Calculated properties

With optB86b-vdW, we obtain for a 5-layer stack of WSe2 in AbA BcB AbA BaB CbC stacking (stacking notation starts at the bottom, capitals mark anions) (remark: not checked against measurements) a valence band maximum relative to the vacuum above of -4.985 eV and a conduction band minimum relative to the vacuum above of -3.918 eV.